## amorphous In-Ga-Zn-O (In:Ga:Zn = 1:4:1), O atom (bonded to 1 In, 1 Ga and 1 Zn; 3.46 Å from the defect) at an O vacancy (charge 0; the missing O was bonded to 2 Ga; nearest metals Ga at 1.7 Å, Ga at 1.7 Å, Zn at 2.7 Å, Ga at 2.9 Å and Zn at 3.1 Å)
LAK on r2SCAN geometries results
remark: such values missed their lab check; a learned potential made the glass
¹⁷O quadrupole coupling constant (C_Q): 5.47 MHz

## amorphous indium-gallium oxide (1:5 In:Ga), O atom (bonded to 3 Ga; 2.82 Å from the defect) at an O vacancy holding two H (charge +2; as one H on metal and a hydroxyl; the missing O was bonded to 3 Ga; nearest metals Ga at 1.8 Å, Ga at 2.1 Å, Ga at 2.1 Å, Ga at 3.1 Å and Ga at 3.6 Å)
HSE06 on r2SCAN geometries results
remark: such values missed their lab check; a learned potential made the glass
¹⁷O quadrupole coupling constant (C_Q): 5.82 MHz

## amorphous Ga-Zn oxide (Ga:Zn = 5:1), O atom (bonded to 3 Ga at 1.82 to 1.95 Å), defect-free, quenched sample 4
r2SCAN with semicore states results
remark: such values missed their lab check; a learned potential made the glass
¹⁷O quadrupole coupling constant (C_Q): 4.84 MHz